PET-MAD-S 1.6 (machine-learned potential) run on tetragonal N2PbSi in I-42d, No. 122 finished: softest optical mode frequency at q = 0 (negative if unstable) = -191.2 cm⁻¹